the reaction Mo((CH3)3CN)2(N(CH3)2)2* → Mo((CH3)3CN)(N(CH3)2)2* + (CH3)3CN* on Mo(110) precovered with 5.7 CH3 per nm², 1.75 nm² cell by optB88-vdW//rev-vdW-DF2 (remark: the same calculation in rev-vdW-DF2 missed its lab check on clean surfaces' barriers; getting through the layer probably has a higher barrier; it binds differently on the clean surface) -> energy of the transition state less that on the clean surface, both relative to the gas 3.90 eV
the reaction Sc(acac)3* → Sc(CH3C(O)CHC(CH2)O)(acac)2* + H* on Al/Sc-terminated Al3Sc(111) precovered with 4.9 CH3 per nm², 2.03 nm² cell, acac: acetylacetonate by r2SCAN+rVV10//rev-vdW-DF2 (remark: the same calculation in rev-vdW-DF2 missed its lab check on clean surfaces' barriers; it binds differently on the clean surface) -> energy of the transition state less that on the clean surface, both relative to the gas 2.02 eV
reaction Ir(MeCp)(cod)* → Ir(MeCp)* + cod* on Ir(111) precovered with 5.0 O per nm², 1.61 nm² cell, cod: 1,5-cyclooctadiene by optB88-vdW//rev-vdW-DF2 (remark: the same calculation in rev-vdW-DF2 missed its lab check on clean surfaces' barriers; the barrier may be too high, as the path starts above the reactants' lowest state; DFT didn't follow the whole path; the clean surface's value is doubtful) -> energy of the transition state less that on the clean surface, both relative to the gas 0.34 eV
the reaction H2* → 2 H* on Ru(10-15) precovered with 1.8 chd per nm², 1.69 nm² cell, chd: 1,3-cyclohexadiene by r2SCAN+rVV10//rev-vdW-DF2 (remark: the same calculation in rev-vdW-DF2 missed its lab check on clean surfaces' barriers; the clean surface's cell may differ in width) -> energy of the transition state less that on the clean surface, both relative to the gas -0.02 eV
Rh(211) surface step HCOOH(a) → HCOO(a) + H(a) (1.7 MeCp/nm² preadsorbed), 1.78 nm² cell by optB88-vdW//rev-vdW-DF2 (remark: the same calculation in rev-vdW-DF2 missed its lab check on clean surfaces' barriers; the layer has a lower arrangement that the search missed; the clean surface's cell may differ in width) -> energy of the transition state less that on the clean surface, both relative to the gas -0.18 eV
the reaction SiH3N(CH3)2* → N(CH3)2* + SiH3* on Si-terminated C54-TiSi2(111) precovered with 3.9 (Cp) per nm², 1.82 nm² cell by RPBE//rev-vdW-DF2 (remark: the layer has a lower arrangement that the search missed; the surface itself rearranges; the layer rearranges into a higher form than its reference, and a lower one may exist; getting through the layer probably has a higher barrier; it binds differently on the clean surface; the clean surface's cell may differ in width; the clean surface's value is doubtful) -> energy of the transition state less that on the clean surface, both relative to the gas 1.81 eV
SiH$_{3}$Cl(ads) → SiH$_{3}$(ads) + Cl(ads) on Si-terminated tetragonal MoSi$_{2}$(112), C$_{6}$H$_{6}$-precovered at 1.8 nm⁻², 1.65 nm² cell by r2SCAN+rVV10//rev-vdW-DF2 (remark: the same calculation in rev-vdW-DF2 missed its lab check on clean surfaces' barriers; the clean surface's cell may differ in width) -> energy of the transition state less that on the clean surface, both relative to the gas 0.28 eV
the reaction Si3H8* → SiH3SiHSiH3* + H* on Si-terminated IrSi(011) (axes b < a < c) precovered with 5.1 F per nm², 1.57 nm² cell by RPBE//rev-vdW-DF2 (remark: the saddle is mainly another motion than the bond's breaking; the clean surface's value is doubtful) -> energy of the transition state less that on the clean surface, both relative to the gas 0.04 eV
SiH$_{3}$Cl* dissociating into SiH$_{3}$* and Cl* on Ru/Si-terminated RuSi (CsCl type) (110) precovered with 16.5 Ru per square nanometre, 0.97 nm² cell by r2SCAN+rVV10//rev-vdW-DF2 (remark: the same calculation in rev-vdW-DF2 missed its lab check on clean surfaces' barriers; the surface itself rearranges; may include the slab's own magnetism; the program warned about an electronic state; only an estimate, as no saddle converged; a reactant or product has no intact minimum; it binds differently on the clean surface) -> energy of the transition state less that on the clean surface, both relative to the gas 0.76 eV
dissociation of adsorbed WOF$_{4}$ into adsorbed WOF$_{3}$ and F on H-covered, Si-terminated tetragonal WSi$_{2}$(112) (7.2 H nm⁻²), 1.24 nm² cell by optB88-vdW//rev-vdW-DF2 (remark: the same calculation in rev-vdW-DF2 missed its lab check on clean surfaces' barriers; the barrier may be too high, as the path starts above the reactants' lowest state; the layer rearranges into a higher form than its reference, and a lower one may exist; it binds differently on the clean surface; the clean surface's value is doubtful) -> energy of the transition state less that on the clean surface, both relative to the gas 0.69 eV
SiH$_{3}$CH$_{3}$(ads) → SiH$_{2}$CH$_{3}$(ads) + H(ads) on Si-terminated NbSi$_{2}$(10-12), N(CH$_{3}$)$_{2}$-precovered at 3.9 nm⁻², 1.53 nm² cell by r2SCAN+rVV10//rev-vdW-DF2 (remark: the same calculation in rev-vdW-DF2 missed its lab check on clean surfaces' barriers; the layer rearranges into a higher form than its reference, and a lower one may exist; it binds differently on the clean surface) -> energy of the transition state less that on the clean surface, both relative to the gas 0.76 eV
dissociation of adsorbed Si$_{3}$H$_{8}$ into adsorbed SiH$_{3}$SiH$_{2}$SiH$_{2}$ and H on the Br-covered, Si-terminated Mo$_{3}$Si(110) surface (7.4 Br nm⁻²), 1.35 nm² cell by rev-vdW-DF2 (remark: this method missed its lab check on clean surfaces' barriers; the layer rearranges into a higher form than its reference, and a lower one may exist; only an estimate, as no saddle converged; it binds differently on the clean surface) -> energy of the transition state less that on the clean surface, both relative to the gas 2.64 eV